First-principles data

formula & symmetry & system & functional & remark & formation energy [eV] \\
\hline
CsHg2InTe4 & I222 & neutral Cs vacancy, 32-atom cell, from the pure elements & PET-OMat-S (machine-learned potential) & - & 3.10 \\
AlAg$_6$Mg$_5$ & C2/m & neutral Mg on the Ag site ($\mathrm{Mg_{Ag}}$) (next to 6 Ag, 2 Al and 6 Mg), 24-atom supercell, referenced to the pure elements & DFT-r2SCAN & - & 0.44 \\
NbMo4SSe9 & - & neutral Se vacancy (site 2 of 5) in a sheet, 30-atom cell, from the pure elements & vdW-DF-C09 & doubtful: it includes the strain energy of another functional's geometry & 2.99 \\
Zn$_2$CdMg$_3$S$_6$ & Cm & neutral Zn on the Mg site ($\mathrm{Zn_{Mg}}$) (site 3 of 3), 36-atom supercell, referenced to the pure elements & DFT-HSE06 & doubtful: it includes the strain energy of another functional's geometry & 1.21 \\
GaCu$_3$Hf$_2$ & Fmmm & neutral Hf-site vacancy ($\mathrm{V_{Hf}}$) (next to 8 Cu, 4 Ga and 2 Hf), 36-atom supercell, referenced to the pure elements & BEEF-vdW & doubtful: it includes the strain energy of another functional's geometry & 2.10 \\
Mg15Mn & P-6m2 & neutral Mg vacancy (site 3 of 5), 48-atom cell, Mg-rich & SevenNet-l3i5 (machine-learned potential) & - & 0.72 \\
KCsSeF$_6$ & P312 & neutral H interstitial ($\mathrm{H_{i}}$), 27-atom supercell, referenced to the pure elements & PBEsol+D3 & - & 2.10 \\
Hf$_5$YN$_6$ & C2/m & neutral Hf-site vacancy ($\mathrm{V_{Hf}}$) (site 2 of 3), 36-atom supercell, referenced to the pure elements & PET-OMat-S (machine-learned potential) & - & 2.02 \\
In$_2$Pd$_9$Y & P4/mmm & neutral Pd on the In site ($\mathrm{Pd_{In}}$), 24-atom supercell, referenced to the pure elements & DFT-HSE06 & doubtful: it includes the strain energy of another functional's geometry & 2.45 \\
Al$_2$InPd$_8$ & P$\bar{1}$ & neutral Pd-site vacancy ($\mathrm{V_{Pd}}$) (next to 3 Al, 1 In and 9 Pd), 33-atom supercell, referenced to the pure elements & DFT-PBEsol & - & 1.54 \\
W$_6$Ta$_5$Ti & C2/m & neutral O interstitial ($\mathrm{O_{i}}$), 24-atom supercell, referenced to the pure elements & rSCAN & doubtful: it includes the strain energy of another functional's geometry & -2.98 \\
Ta2Nb4Si5 & C2/c & neutral Si vacancy (next to 5 Nb, 3 Si and 2 Ta), 44-atom cell, from the pure elements & DFT-PBEsol & - & 2.55 \\
Y$_3$GeTe$_2$ & P$\bar{3}$m1 & neutral Te on the Ge site ($\mathrm{Te_{Ge}}$), 24-atom supercell, referenced to the pure elements & DFT-PBEsol & - & -0.79 \\
Nb$_2$LiO$_4$ & Pnnm & neutral Nb-site vacancy ($\mathrm{V_{Nb}}$), 28-atom supercell, referenced to the pure elements & DFT-PBEsol & - & 4.05 \\
Pd7Ge & Fm-3m & neutral Pd vacancy (next to 12 Pd), 32-atom cell, Pd-rich & SevenNet-l3i5 (machine-learned potential) & - & 0.92 \\
Ni$_3$PdZr$_3$As$_4$ & Pm & neutral As-site vacancy ($\mathrm{V_{As}}$) (next to 2 Ni, 2 Pd and 3 Zr), 33-atom supercell, referenced to the pure elements & DFT (LDA) & doubtful: it includes the strain energy of another functional's geometry & 3.55 \\
IrNa$_2$F$_6$ & P$\bar{3}$1m & neutral F-site vacancy ($\mathrm{V_{F}}$), 27-atom supercell, referenced to the pure elements & DFT-HSE06 & doubtful: it includes the strain energy of another functional's geometry & 4.07 \\
Pt$_9$Zr$_2$Y & P4/mmm & neutral Pt-site vacancy ($\mathrm{V_{Pt}}$) (site 3 of 4), 24-atom supercell, referenced to the pure elements & vdW-DF3-opt1 & doubtful: it includes the strain energy of another functional's geometry & 2.46 \\
In$_2$ScN$_3$ & P3m1 & neutral In-site vacancy ($\mathrm{V_{In}}$) (site 2 of 2), 24-atom supercell, referenced to the pure elements & PET-OMat-S (machine-learned potential) & - & 5.79 \\
Al$_2$Zn$_3$S$_5$Se & R3 & neutral Se on the S site ($\mathrm{Se_{S}}$) (site 1 of 3), 33-atom supercell, referenced to the pure elements & DFT-r2SCAN & - & 0.45 \\
Cu4Te2S & P21/m & neutral Cu vacancy (site 2 of 3), 28-atom cell, from the pure elements & AM05 & doubtful: it includes the strain energy of another functional's geometry & 0.58 \\
WTi$_2$ & I4/mmm & neutral Ti on the W site ($\mathrm{Ti_{W}}$), 27-atom cell, Ti-rich growth conditions & DFT-HSE06 & doubtful: it includes the strain energy of another functional's geometry & 0.04 \\
VCrMnSi & F-43m & neutral Cr vacancy, 32-atom cell, from the pure elements & DFT (LDA) & doubtful: it includes the strain energy of another functional's geometry & 1.26 \\
Mg4Rh7As6 & Im-3m & neutral As vacancy, 34-atom cell, from the pure elements & DFT (LDA) & doubtful: it includes the strain energy of another functional's geometry & 2.44 \\
Sn$_3$Ge$_2$SiN$_8$ & R3m & neutral Ge-site vacancy ($\mathrm{V_{Ge}}$) (6-fold site), 56-atom supercell, referenced to the pure elements & DFT-PBEsol & - & 5.88 \\
AuLaBaTe$_3$ & P2$_1$/m & neutral Li interstitial ($\mathrm{Li_{i}}$), 24-atom supercell, referenced to the pure elements & DFT-r2SCAN & doubtful: it includes the strain energy of another functional's geometry & -0.70 \\
Sr2Au6Ge3 & P31m & neutral Au vacancy (3-fold site), 33-atom cell, from the pure elements & PET-OMAD-S (machine-learned potential) & doubtful: a label or description may not fit the structure that was computed & 1.17 \\
TaCrSr$_2$O$_6$ & I4/m & neutral Sr-site vacancy ($\mathrm{V_{Sr}}$), 30-atom supercell, referenced to the pure elements & r2SCAN+rVV10 & not the ground state; doubtful: it includes the strain energy of another functional's geometry & 7.85 \\
InAg$_{12}$Au$_3$ & P4/mmm & neutral In on the Ag site ($\mathrm{In_{Ag}}$) (site 4 of 5), 32-atom supercell, referenced to the pure elements & DFT-PBEsol & - & -0.35 \\
Ti10PdSb5 & C2 & neutral Pd-on-Ti antisite (6-fold site), 32-atom cell, from the pure elements & r2SCAN+D3(BJ)-ATM & - & 0.69 \\
Zn$_5$Se$_3$Te$_2$ & R3m & neutral Te interstitial ($\mathrm{Te_{i}}$), 40-atom supercell, referenced to the pure elements & PET-OMat-S (machine-learned potential) & - & 2.50 \\
Au5Sb3 & Pmm2 & neutral Sb vacancy (site 1 of 3), 32-atom cell, Au-rich & TM & doubtful: it includes the strain energy of another functional's geometry & 0.48 \\